Formula  Space group  Case  Theory  Remark  Result  expt.
Sc<sub>2</sub>GeO<sub>5</sub>  C2/c  neutral scandium vacancy (site 3 of 3), supercell size: 48 atoms  PBEsol  doubtful: two programs disagree under PBEsol  total spin moment per cell 3 μB  -
ordered Cd<sub>0.25</sub>Hg<sub>0.75</sub>Te  R3m  (11-20) surface, thickness t = 9.2 Å  r2SCAN+D3(BJ)-ATM  doubtful: the cells may differ in a second way, such as a distortion that only some of them made, so their differences needn't come from the stated change  ionisation energy 5.23 eV  -
Sc6Ge2PTe3  C2/m  (010) surface, 17.7 Å film  r2SCAN  -  work function Φ 3.99 eV  -
FeMn<sub>2</sub>Hf<sub>3</sub>  P4/mmm  -  SevenNet-l3i5 (machine-learned potential)  -  compression modulus 153 GPa  -
Cu<sub>2</sub>Sb<sub>3</sub>  R-3c  (11-20) surface, thickness t = 14.0 Å  r2SCAN  doubtful: this method may have relaxed the cell to another structure than the given one  mean density of states in a window of roughly ±0.2 eV centred on E<sub>F</sub> 0.363 states/eV per atom  -
Sc2Zn  Pnma  (100) surface, 12.3 Å film  PBEsol  -  γ<sub>surf</sub> 1.60 J/m^2  -
CuScB  Cmcm  neutral copper vacancy, supercell size: 30 atoms  r2SCAN+rVV10  -  mean density of states in a window of roughly ±0.4 eV centred on E<sub>F</sub> 0.366 states/eV per atom  -
AuPt<sub>5</sub>Mg<sub>6</sub>  P2/m  tin dopant on a magnesium site (next to 2 Au, 4 Mg and 6 Pt), sublattice concentration 1/12  rVV10  -  mean density of states in a window of roughly ±0.4 eV centred on E<sub>F</sub> 0.280 states/eV per atom  -
CuGdO<sub>3</sub>  Pnma  (100) surface, thickness t = 12.5 Å  r2SCAN  -  γ<sub>surf</sub> 1.13 J/m^2  -
Ti4Co7Ge6  Im-3m  Zr substituting for Ti, 1 in 8  r2SCAN+rVV10  -  mean density of states in a window of roughly ±0.4 eV centred on E<sub>F</sub> 0.702 states/eV per atom  -
SnNi<sub>9</sub>Hf<sub>2</sub>  P4/mmm  neutral nickel vacancy (site 3 of 4), supercell size: 48 atoms  r2SCAN  -  mean density of states in a window of roughly ±0.4 eV centred on E<sub>F</sub> 0.357 states/eV per atom  -
SnCo<sub>8</sub>  I4/mmm  (100) surface, thickness t = 11.3 Å  r2SCAN+rVV10  doubtful: it includes the strain energy of another functional's geometry  γ<sub>surf</sub> 2.68 J/m^2  -
ordered Ga<sub>0.4</sub>Al<sub>0.6</sub>P  R3m  (11-20) surface, thickness t = 3.9 Å  HSE06  -  mean nearest-neighbour distance 2.281 Å; separation of the film's two opposite outermost atomic planes 2.291 Å; minimum interatomic distance 2.280 Å  -
Nb<sub>2</sub>AlTiC<sub>4</sub>  P-1  neutral carbon vacancy (next to 1 Al, 3 Nb and 2 Ti), supercell size: 32 atoms  LDA  -  mean density of states in a window of roughly ±0.4 eV centred on E<sub>F</sub> 0.272 states/eV per atom  -
CuSiO<sub>3</sub>  Pmma  -  PBEsol+DMFT  not the ground state  largest long-lived d-shell local moment in the paramagnetic state 0.856 μB; largest instantaneous d-electron local moment 0.936 μB  -
Al4PAs2Sb  I-42m  (100) surface, 5.7 Å film  HSE06  -  calculated lowest direct band-gap energy E<sub>dir</sub> 1.015 eV  -
Pd3AuSn  C2/c  -  OFR2  doubtful: it includes the strain energy of another functional's geometry  E<sub>form</sub> -0.35 eV/atom  -
GaSrSi  I4<sub>1</sub>md  sodium dopant on a strontium site, sublattice concentration 1/10  rev-vdW-DF2  -  mean density of states in a window of roughly ±0.4 eV centred on E<sub>F</sub> 0.442 states/eV per atom  -
Nb<sub>5</sub>Ba<sub>2</sub>O<sub>9</sub>  P4/mmm  calcium dopant on a barium site, sublattice concentration 1/4  PBEsol  -  mean density of states in a window of roughly ±0.4 eV centred on E<sub>F</sub> 0.202 states/eV per atom  -
pseudowollastonite-type SrSiO<sub>3</sub>  -  gold dopant on a silicon site (site 2 of 2), sublattice concentration 1/6  HSEsol  -  calculated maximum bandgap in the neighbourhood of the Fermi energy 2.684 eV; calculated E<sub>gap</sub> (HOMO-LUMO) 1.860 eV; total spin moment per cell 1 μB; largest atomic spin magnetic moment 0.359 μB  -
Y2H2BrI3  P3m1  neutral Ar interstitial, 32-atom cell, from the pure elements  rev-vdW-DF2  -  formation energy 1.87 eV  -
PdPt<sub>3</sub>Se<sub>8</sub>  R-3m  free-standing 2D crystal, thickness 1 layer  optB86b-vdW  -  E<sub>vac</sub> − E<sub>CBM</sub> 4.89 eV  -
Au3Cu  Pmmn  -  HSE12s  -  calculated band-gap energy 0.00 eV  Au3Cu (ordered L1_2, Pm-3m): band gap = 0 eV (metallic, no gap)
Sr<sub>2</sub>BaO<sub>3</sub>  Immm  -  LDA  -  calculated band-gap energy 2.35 eV  -